First-principles data

formula; functional; electron barrier from the first layer into the second [eV]; hole barrier from the first layer into the second [eV]; calculated first layer's gap [eV]; calculated second layer's gap [eV]
Si0.28125Ge0.71875/Si0.53125Ge0.46875 on Si0.75Ge0.25(001); HSE06 + spin-orbit coupling; -0.0943; 0.264; 0.750; 0.920